compound	symmetry	case	theory	remark	result	experiment
CsCd4P3	R-3m	(11-20) surface, 10.9 Å film	PBEsol	-	conduction band minimum below the vacuum level 3.9 eV	-
Sr2FeCoO6	Fm-3m	neutral Fe-on-Co antisite defect (Fe_Co), supercell of 40 atoms	LDA	-	N(E) within ~0.4 eV of EF 0.330 states/eV per atom; spin polarization around the Fermi energy -44.95 %; largest single-site spin moment (m_max) 2.429 μ_B	-
Nb2SC MAX phase	-	-	PBE	doubtful: it includes the strain energy of another functional's geometry	formation energy per atom -0.9 eV per atom	-
MgGeO3	C2/m	-	TPSS	doubtful: it includes the strain energy of another functional's geometry	formation energy per atom -2.1 eV per atom	MgGeO3 (phase not stated): formation enthalpy = -1208.3 kJ/mol (298 K)
TaMoS4	Pm	two-dimensional crystal, layer count 1	PBE+D3(BJ)	-	work function φ 5.9 eV	-
InAlB4N6	Cm	neutral missing B atom (v_B) (site 2 of 4), relative to the pure elements, supercell of 36 atoms	SevenNet-0 (machine-learned potential)	-	E_form 3.0 eV	-
HfZrSe4	R-3m	neutral Zr vacancy, 24-atom cell, from the pure elements	PBEsol	-	E_form 2.6 eV	-
Ga4P2AsSb	P3m1	-	PBE+D3	-	theoretical energy gap between occupied and unoccupied states 0.000 eV	-